- Y3AlO6 in R-3: r2SCAN + spin-orbit coupling hole-band spin splitting 0.00 meV, valence-band spin-splitting coefficient α 0.00 eV Å, conduction band spin-splitting energy 0.00 meV, conduction-band spin-splitting coefficient α 0.00 eV Å
- GaCdBaF7 in #15: r2SCAN + spin-orbit coupling hole-band spin splitting 0.00 meV, valence-band spin-splitting coefficient α 0.00 eV Å, conduction band spin-splitting energy 0.00 meV, conduction-band spin-splitting coefficient α 0.00 eV Å
- Na2La(CO3)(PO4) in P21/m: r2SCAN + spin-orbit coupling hole-band spin splitting 0.00 meV, valence-band spin-splitting coefficient α 0.00 eV Å, conduction band spin-splitting energy 0.00 meV, conduction-band spin-splitting coefficient α 0.00 eV Å
- N2O in Pnma: r2SCAN + spin-orbit coupling hole-band spin splitting 0.00 meV, valence-band spin-splitting coefficient α 0.00 eV Å, conduction band spin-splitting energy 0.00 meV, conduction-band spin-splitting coefficient α 0.00 eV Å
- RhSF in #14: r2SCAN + spin-orbit coupling hole-band spin splitting 0.00 meV, valence-band spin-splitting coefficient α 0.00 eV Å, conduction band spin-splitting energy 0.00 meV, conduction-band spin-splitting coefficient α 0.00 eV Å
- Zn2AgNaF6 in #15: r2SCAN + spin-orbit coupling hole-band spin splitting 0.00 meV, valence-band spin-splitting coefficient α 0.00 eV Å, conduction band spin-splitting energy 0.00 meV, conduction-band spin-splitting coefficient α 0.00 eV Å
- C4H10Sb in #2: r2SCAN + spin-orbit coupling hole-band spin splitting 0.00 meV, valence-band spin-splitting coefficient α 0.00 eV Å, conduction band spin-splitting energy 0.00 meV, conduction-band spin-splitting coefficient α 0.00 eV Å
- Rb2Hg2PdBr8 in C2/m: r2SCAN + spin-orbit coupling hole-band spin splitting 0.00 meV, valence-band spin-splitting coefficient α 0.00 eV Å, conduction band spin-splitting energy 0.00 meV, conduction-band spin-splitting coefficient α 0.00 eV Å
- C7H14INaO6 in #20: r2SCAN + spin-orbit coupling hole-band spin splitting 39 meV, conduction band spin-splitting energy 0.00 meV
- Pb2BaBr6 in #162: r2SCAN + spin-orbit coupling hole-band spin splitting 0.00 meV, valence-band spin-splitting coefficient α 0.00 eV Å, conduction band spin-splitting energy 0.00 meV, conduction-band spin-splitting coefficient α 0.00 eV Å
- tricalcium diborate in #58: r2SCAN + spin-orbit coupling hole-band spin splitting 0.00 meV, valence-band spin-splitting coefficient α 0.00 eV Å, conduction band spin-splitting energy 0.00 meV, conduction-band spin-splitting coefficient α 0.00 eV Å
- C15H21NO3 in #4: r2SCAN + spin-orbit coupling hole-band spin splitting 0.00 meV, conduction band spin-splitting energy 0.00 meV